N vacancy in a sandwich of monoclinic HfO2(010) between TiN(001) electrodes, interface 1, electrode-side interfacial plane, coordination 5 Ti, 9.4×10^13 cm^-2; LAK (remark: one site in one model; only its sign was checked against measurements); shift of the electron barrier (positive if the effective work function rises): -0.07 eV
interstitial N in a TaC(001)/m-HfO2(001)/TaC(001) stack, separation of 2.0 Å from the electrode's top atomic plane facing interface 1, areal concentration 7.5×10¹³ cm⁻²; LAK (remark: one site in one model; the defect moves or rebonds away from this site; another form of the defect shifts it differently; only its sign was checked against measurements); shift of the electron barrier (positive if the effective work function rises): 0.42 eV
an N vacancy in a stack of amorphous Al2O3 between TiN(001) electrodes with 5.2 more O per nm², 4.3 Å inside the electrode from interface 1, at a site bonded to 6 Ti, 8.6×10¹³ per cm²; hybrid DFT (HSE06) (remark: one site in one model; only its sign was checked against measurements); shift of the electron barrier (positive if the effective work function rises): -0.02 eV
oxygen vacancy in the O-enriched (+5.6 O/nm²) TiN(111)/o-Hf0.5Zr0.5O2/TiN(111) heterostructure, at interface 1, 1.5 Å away from the last atomic plane of the electrode, bonded to 2×Hf and 3×Ti, 6.3×10¹³ cm⁻²; DFT (r2SCAN) (remark: one site in one model; the defect moves or rebonds away from this site; the oxide holds a little charge at the Fermi level; only its sign was checked against measurements); shift of the electron barrier (positive if the effective work function rises): 0.12 eV